DFT results

compound	case	method	remark	smallest bond length d(W–W) [Å]	d_max(W–W) [Å]	interatomic distance of the W-Cl bond (substrate to adsorbate) [Å]
adsorbate-free W (110) facet	surface W atom (bonded to 10 W, and to Cl of the adsorbate; level with the adsorbate-free surface's top heavy atom; one of 7 alike) beside reacted NbCl5 (split into Cl2Nb (on W) and 3 × Cl (on W)), coverage 0.88 per nm²	r2SCAN+rVV10	other products may be lower	2.62	3.16	2.53